Mg2HgZnPo4 in I-42m / r2SCAN+rVV10 / atomic volume 35 A^3/atom
calcium cobalt oxide (Ca$_4$CoO$_5$) in C2/m / r2SCAN+U / crystallographic density D$_x$ 3.86 g/cm³ / energy relative to competing phases 41 meV per atom